formula; space group; system; theory; work function [eV]
Sc3HfC2Sb2; P3m1; (11-20) surface, 8.4 Å film; HSE; 3.60
YAg2Al; Fm-3m; (110) surface, 4.8 Å film; HSE; 3.40
NpSe; Fm-3m; (001) surface, 11.4 Å film; LDA+SOC; 3.28
VMo2(110) surface; Cmcm; slab thickness = 12.0 Å; r²SCAN+SOC; 3.74
FeRh3Al2(101) surface; P4/mmm; slab thickness = 11.2 Å; HSE; 4.09
MgLaZnIn2(100) surface; I-4m2; slab thickness = 4.5 Å; GGA-PBEsol; 3.66
VNiGe(110) surface; Pnma; slab thickness = 7.7 Å; GGA-PBEsol; 4.37
PdNi2P; -; (010)-oriented film, ≈8-Å-thick layer, indices in the ordered crystal's lattice basis; r²SCAN; 4.70
NiCuAl2(11-20) surface; R3m; slab thickness = 6.8 Å; r²SCAN+rVV10; 4.32
VBiO3(100) surface; Pnma; slab thickness = 8.4 Å; GGA-PBEsol; 3.65
Hf5RuRh4; P4/mmm; (110) surface, 9.3 Å film; GAM; 3.96
europium dicarbide(100) surface; I4/mmm; slab thickness = 7.6 Å; GGA-PBEsol; 3.73